Calculated properties

- scandium monoarsenide (ScAs), (001) thin film, thickness ≈ 14 Å, Lu substituted for the outermost Sc: r2SCAN-L calculated band gap 0.00 eV
- intermetallic ZrV$_2$Ga$_4$ in No. 139: PBEsol calculated band gap 0.00 eV
- strontium mercury germanide (Sr$_2$HgGe) in No. 225, (110) facet, 10.9 Å slab: AM05 (remark: doubtful: the gap is so narrow that the bands may be crossed or inverted) calculated band gap 0.08 eV
- CdI2 in R-3m, sheet, 3 layers: HSE06+D3 calculated band gap 3.38 eV; vs experiment: bulk CdI2 (phase not stated): band gap = 3.1 eV (bulk)
- intermetallic MgHfNiZn in No. 216, (110) facet, 6.7 Å slab: r²SCAN calculated band gap 0.00 eV
- HgAg$_2$SiOTeSe$_2$ in No. 8: HSE06 calculated band gap 0.98 eV
- AsSeCl in No. 11, free-standing 2D crystal, N = 2 layers: MS2 calculated band gap 1.23 eV
- intermetallic V$_5$Ru$_2$Fe in No. 139, (100) facet, 8.3 Å slab: r²SCAN calculated band gap 0.00 eV
- TiZr$_2$HfSi$_4$O$_{16}$ in No. 115: HSEsol calculated band gap 4.15 eV
- lead tin sulfide (Pb$_3$SnS$_4$) in No. 11: LDA calculated band gap 0.62 eV
- zirconium palladium selenide (Zr$_6$PdSe$_2$) in No. 189: r2SCAN+SOC calculated band gap 0.00 eV
- silver vanadium fluoride (AgVF$_6$) in No. 12, (100) facet, 3.9 Å slab: r²SCAN calculated band gap 1.01 eV